Calculated properties

[r2SCAN+D3(BJ)] monoclinic Mo2SSe2Te (space group Pm), -1% strain applied along the [010] axis: average volume per atom = 21 A^3/atom
[DFT-PBE] orthorhombic CdZnO2 (space group Pmc2_1): average volume per atom = 14 A^3/atom
[DFT-PBE] elpasolite Cs2LiLaCl6 (space group Fm-3m), keeping the Cs2LiYCl6 lattice (remark: without LO-TO splitting): highest Γ-point phonon frequency = 276 cm-1
[PBE+D4] Ga2SiO5 (space group Pnma): average volume per atom = 11 A^3/atom
[DFT-PBEsol] LiTaO3 (space group Pm-3m) (remark: without LO-TO splitting): highest Γ-point phonon frequency = 612 cm-1
[SevenNet-l3i5 (machine-learned potential)] trigonal CoAgCu2Al6 (space group P3m1), -0.8% strain applied along the [0001] axis: average volume per atom = 15 A^3/atom
[RPBE] orthorhombic MoIn4 (space group Immm) (remark: doubtful: it includes the strain energy of another functional's geometry): ΔHf = 0.5 eV atom⁻¹
[hybrid DFT (HSE06)] CuPt-ordered In2PAs: calculated band gap = 0.8 eV
[DFT-PBE] Sr2HfTiO6 (space group Amm2): ΔHf = -3.3 eV atom⁻¹
[DFT-PBE] monoclinic HfWO4 (space group Pc) (remark: doubtful: it includes the strain energy of another functional's geometry): ΔHf = -2.5 eV atom⁻¹
[DFT (r2SCAN)] orthorhombic Hf3Si3P8 (space group Imm2): average volume per atom = 20 A^3/atom
[DFT-PBEsol] monoclinic GaY2BN4 (space group Pm): average volume per atom = 12 A^3/atom